[SCAN] Mg2RuPt9 in P4/mmm, neutral Va_Pt (site 3 of 4), supercell size: 24 atoms: D(E) averaged from about 0.4 eV below to about 0.4 eV above EF = 0.879 states/eV per atom
[r²SCAN+SOC] Ti6InBi in Amm2, neutral Ti vacancy (site 3 of 4), 32-atom cell: D(E) averaged from about 0.4 eV below to about 0.4 eV above EF = 1.176 states/eV per atom
[r²SCAN] YZr2Pt9 in P4/mmm, Nb_Zr, 1 out of 4: D(E) averaged from about 0.4 eV below to about 0.4 eV above EF = 0.241 states/eV per atom
[r²SCAN] Sr2Pt4Zn3Ga in P-4m2, neutral Ga_Zn (4-fold site), supercell size: 30 atoms: D(E) averaged from about 0.4 eV below to about 0.4 eV above EF = 0.334 states/eV per atom
[LDA] MnTe2 (manganese ditelluride) in Cmcm, neutral Te_Mn, supercell size: 24 atoms: D(E) averaged from about 0.4 eV below to about 0.4 eV above EF = 0.441 states/eV per atom, spin polarization near the Fermi level = 5.31 %, net μ_spin per cell = 3.22 Bohr magnetons, largest on-site spin moment = 3.127 Bohr magnetons
[r²SCAN] PdNiIn4 in Fmmm, Pb_In, 1 out of 16: D(E) averaged from about 0.4 eV below to about 0.4 eV above EF = 0.445 states/eV per atom
[HSE12s] Ba2AuN2 in P-1: D(E) averaged from about 0.4 eV below to about 0.4 eV above EF = 0.375 states/eV per atom
[HSE06] Sr6CuAg5Zn6 in P-62m: D(E) averaged from about 0.4 eV below to about 0.4 eV above EF = 0.541 states/eV per atom
[HSE06] VTaCSi in P-3m1, O substituting for C (next to 6 V), 1 in 8: D(E) averaged from about 0.4 eV below to about 0.4 eV above EF = 0.312 states/eV per atom
[r²SCAN+rVV10] Ca2Ni3GaGe4 in P-4m2, neutral Ni_Ge (site 2 of 3), supercell size: 30 atoms: D(E) averaged from about 0.4 eV below to about 0.4 eV above EF = 0.468 states/eV per atom
[r²SCAN] Au3Al in Fmmm: D(E) averaged from about 0.4 eV below to about 0.4 eV above EF = 0.266 states/eV per atom
[SOGGA] Zr2Pt3NiSi4 in P-4m2, neutral Va_Si (site 2 of 3), supercell size: 40 atoms: D(E) averaged from about 0.4 eV below to about 0.4 eV above EF = 0.494 states/eV per atom
[r²SCAN] Ca6As3O2 in I4/mmm, neutral Ca interstitial, 33-atom cell: D(E) averaged from about 0.4 eV below to about 0.4 eV above EF = 0.371 states/eV per atom
[r²SCAN] FeB-type titanium monosilicide in Pnma: D(E) averaged from about 0.4 eV below to about 0.4 eV above EF = 0.373 states/eV per atom
[HSE06] TaMoN in P4/nmm, Co_Mo, 1 out of 8: D(E) averaged from about 0.4 eV below to about 0.4 eV above EF = 0.253 states/eV per atom, spin polarization near the Fermi level = 6.50 %, net μ_spin per cell = 2.45 Bohr magnetons, largest on-site spin moment = 2.025 Bohr magnetons
[GGA-PBEsol] Zr2RhNiCu2In2 in P-4m2, neutral Ni vacancy, 32-atom cell: D(E) averaged from about 0.4 eV below to about 0.4 eV above EF = 0.582 states/eV per atom
[r²SCAN+SOC] LaPdGa in P-6m2, neutral Va_La, supercell size: 36 atoms: D(E) averaged from about 0.4 eV below to about 0.4 eV above EF = 0.727 states/eV per atom
[HISS] Pt2BiTe3 in P-3m1: D(E) averaged from about 0.4 eV below to about 0.4 eV above EF = 0.289 states/eV per atom
[HSE06] Sr2Pt3Zn4In in C222: D(E) averaged from about 0.4 eV below to about 0.4 eV above EF = 0.316 states/eV per atom
[r²SCAN] AgAuTe in C2/m, S substituting for Te, 12.5% S (remark: doubtful: it relaxed to a cell whose proportions differ from the given one's by over 8%): D(E) averaged from about 0.4 eV below to about 0.4 eV above EF = 0.129 states/eV per atom
[HSE12] Ti5CuSb2 in I4/mcm: D(E) averaged from about 0.4 eV below to about 0.4 eV above EF = 0.531 states/eV per atom
[vdW-DF3-opt1] Ru2IrCuAl4 in P4/mmm, neutral Ir vacancy, 32-atom cell: D(E) averaged from about 0.4 eV below to about 0.4 eV above EF = 0.309 states/eV per atom
[AM05] PtAgCuAl3 in Pmm2, neutral Al vacancy (site 1 of 3), 24-atom cell: D(E) averaged from about 0.4 eV below to about 0.4 eV above EF = 0.391 states/eV per atom
[HISS] Zr6AuSn in Pm-3: D(E) averaged from about 0.4 eV below to about 0.4 eV above EF = 0.603 states/eV per atom
[GGA-PBEsol] Zr2Ag in I4/mmm: D(E) averaged from about 0.4 eV below to about 0.4 eV above EF = 0.772 states/eV per atom
[HSEsol+SOC] Ni2AlSi2Ge in P21: D(E) averaged from about 0.4 eV below to about 0.4 eV above EF = 0.166 states/eV per atom
[AM05] Zr15C11NO3 in Cm: D(E) averaged from about 0.4 eV below to about 0.4 eV above EF = 0.306 states/eV per atom
[AM05] Ca3La3Pd4 in C2, Li_Pd (site 1 of 3), 1 out of 12: D(E) averaged from about 0.4 eV below to about 0.4 eV above EF = 0.800 states/eV per atom
[LDA] ZrSeTe in Cm, Sb_Te (site 1 of 4), 1 out of 12: D(E) averaged from about 0.4 eV below to about 0.4 eV above EF = 0.273 states/eV per atom
[r²SCAN] Pt2BiSe3 in R-3m, In_Bi, 1 out of 4: D(E) averaged from about 0.4 eV below to about 0.4 eV above EF = 0.373 states/eV per atom
[LDA] rock-salt YSe in Fm-3m, Te substituting for Se, 1 in 27: D(E) averaged from about 0.4 eV below to about 0.4 eV above EF = 0.469 states/eV per atom
[GGA-PBEsol] MnFePt2Ni12 in P4/mmm, neutral H interstitial, 32-atom cell: D(E) averaged from about 0.4 eV below to about 0.4 eV above EF = 1.277 states/eV per atom, net μ_spin per cell = 27.7 Bohr magnetons, largest on-site spin moment = 3.223 Bohr magnetons